Crystal	Space group	Functional	Net magnetic moment [μB/atom]
Co2Pt2Ni3	R-3m	DFT (r2SCAN)	0.96